Calculated properties

According to HSE06, diffusion of interstitial iron in anatase (titania) (path: the lowest for long-range travel, charge +3) (remark: the supercell may bias an open shell's anisotropy; not checked against measurements) has a dE_m/dε for in-plane biaxial strain, (001) plane (ε > 0 in tension) of 46 meV/%, a smallest signed change in migration barrier per unit tensile strain over all orientations, uniaxial stress along [100] of -53 meV/% and a largest (most positive) strain coefficient of the migration energy among orientations, under uniaxial tension along [100] of 89 meV/%.
According to PBEsol, diffusion of interstitial nitrogen in rutile stannic oxide (P42/mnm) (path: the lowest for long-range travel along one line, charge +1) (remark: a change of spin could lower the barrier; a rival form or path lies close; the supercell may bias an open shell's anisotropy; not checked against measurements) has a dE_m/dε for in-plane biaxial strain, (001) plane (ε > 0 in tension) of 10 meV/%, a smallest signed change in migration barrier per unit tensile strain over all orientations, uniaxial stress along [100] of -5 meV/% and a largest (most positive) strain coefficient of the migration energy among orientations, under uniaxial tension along [100] of 9 meV/%.